We ran LAK on coloradoite (mercury telluride) (-3% biaxial strain in the (110) plane, other dimensions held) and found that its total energy per atom referenced to zero strain is 18.24 meV per atom and its average in-plane stress (tensile positive) is -2.716 GPa.
When cubic Ta6PdPt [No. 200] (-0.8% uniaxial strain along [111]) is calculated with SevenNet-0 (machine-learned potential), the total energy per atom referenced to zero strain is 0.235 meV per atom and the uniaxial tensile stress (negative in compression) is -0.533 GPa.
When Li2Ba2BiSb [Imma] (+2% biaxial strain in the (001) plane, other dimensions held) is calculated with r²SCAN, the total energy per atom referenced to zero strain is 5.076 meV per atom and the average in-plane stress (tensile positive) is 1.381 GPa.
When monoclinic CuAgGeS3 [No. 8] (-2.25% biaxial strain in the (001) plane, other dimensions held) is calculated with r²SCAN, the total energy per atom referenced to zero strain is 10.49 meV per atom and the average in-plane stress (tensile positive) is -3.698 GPa.
When trigonal Sc6AsN5 [No. 157] (+1% biaxial strain in the (0001) plane) is calculated with SOGGA, the total energy per atom referenced to zero strain is 0.581 meV per atom and the average in-plane stress (tensile positive) is 0.539 GPa.
When rhombohedral K3TeO3F3 [No. 146] (-1.5% biaxial strain in the (0001) plane) is calculated with r²SCAN, the total energy per atom referenced to zero strain is 1.964 meV per atom and the average in-plane stress (tensile positive) is -1.055 GPa.
When monoclinic TiMo4Al [No. 12] (+1.5% uniaxial strain along [001], other dimensions held) is calculated with PET-OMat-S (machine-learned potential), the total energy per atom referenced to zero strain is 3.284 meV per atom and the uniaxial tensile stress (negative in compression) is 4.396 GPa.
We ran rVV10 on triclinic C7H3ClN2O2 [No. 2] (+1.5% biaxial strain in the (001) plane) and found that its total energy per atom referenced to zero strain is 0.305 meV per atom and its average in-plane stress (tensile positive) is 0.260 GPa.
We ran r²SCAN on monoclinic ScAgV2O7 [No. 5] (-0.8% uniaxial strain along [100]) and found that its total energy per atom referenced to zero strain is 0.278 meV per atom and its uniaxial tensile stress (negative in compression) is -0.730 GPa.
When a two-dimensional (2D) nanosheet of OsReO6 (+0.8% biaxial strain in its plane) is calculated with PBEsol (remark: doubtful: two programs disagree under PBEsol), the total energy per atom referenced to zero strain is 2.186 meV per atom.
When monoclinic Ag2CdSnTeS2Se [No. 8] (+2.4% uniaxial strain along [010], other dimensions held) is calculated with PET-MAD-S 1.6+D3(BJ) (machine-learned potential), the total energy per atom referenced to zero strain is 2.732 meV per atom and the uniaxial tensile stress (negative in compression) is 1.384 GPa.
We ran PET-OMat-S (machine-learned potential) on orthorhombic titanium orthosilicate [No. 47] (-3% biaxial strain in the (001) plane) and found that its total energy per atom referenced to zero strain is 37.48 meV per atom and its average in-plane stress (tensile positive) is -22.49 GPa.
We ran PET-OMat-S (machine-learned potential) on rhombohedral NaZn4As3 [No. 166] (+0.8% uniaxial strain along [11-20]) and found that its total energy per atom referenced to zero strain is 0.304 meV per atom and its uniaxial tensile stress (negative in compression) is 0.553 GPa.
When CdHgOTe [P-4] (+1.5% biaxial strain in the (001) plane) is calculated with PBEsol, the total energy per atom referenced to zero strain is 0.857 meV per atom and the average in-plane stress (tensile positive) is 0.380 GPa.
When rhombohedral Cd5SSeTe3 [No. 160] (+4.5% biaxial strain in the (0001) plane, other dimensions held) is calculated with r²SCAN, the total energy per atom referenced to zero strain is 35.43 meV per atom and the average in-plane stress (tensile positive) is 3.780 GPa.
We ran PET-OMat-S (machine-learned potential) on triclinic Hg4Zn4SeSTe6 [No. 1] (+3.6% biaxial strain in the (001) plane) and found that its total energy per atom referenced to zero strain is 16.29 meV per atom and its average in-plane stress (tensile positive) is 2.300 GPa.